Calculated properties

| crystal | space group | functional | formation enthalpy [eV atom⁻¹] |
|---|---|---|---|
| RaGdCuO$_2$(BO$_3$) | P4bm, No. 100 | r²SCAN+U | -2.7 |
| ruthenium copper silicide (Ru$_5$CuSi$_4$) | P4/mmm, No. 123 | r²SCAN | -0.5 |
| YCo$_2$Zn$_4$ intermetallic | I4/mmm, No. 139 | r²SCAN | -0.2 |
| CaSnGeCl$_6$ | P4$_2$nm, No. 102 | r²SCAN+rVV10 | -1.6 |
| C$_4$H$_7$N$_3$O$_2$ | P2$_1$/c, No. 14 | r²SCAN+rVV10 | -0.4 |
| Sr$_4$SbSe$_2$ | Cmcm, No. 63 | r²SCAN+rVV10 | -1.8 |
| cesium strontium cadmium fluoride (CsSrCdF$_6$) | Imma, No. 74 | r²SCAN | -2.9 |
| Mg3ZnBr8 | R-3m | r²SCAN+rVV10 | -1.5 |